{"compound": "Tl2S", "space_group": "P63/mmc", "method": "r2SCAN+rVV10", "computed E_g (freestanding monolayer) [eV]": 2.03}
{"compound": "tetragonal Ba2RuNbO6", "space_group": "I41/amd", "method": "r2SCAN", "modulus of rigidity (G) [GPa]": 99, "E [GPa]": 251}
{"compound": "rhombohedral Tb6OsO12", "space_group": "R-3", "method": "HSE06", "remark": "4f levels left out", "computed smallest direct gap [eV]": 1.39, "computed E_gap with SO coupling [eV]": 1.42}
{"compound": "triclinic Cu2Co3O4", "space_group": "P1", "method": "r2SCAN+U", "crystal density [g cm⁻³]": 5.49, "E_compound − E_competing phases [meV/atom]": 72}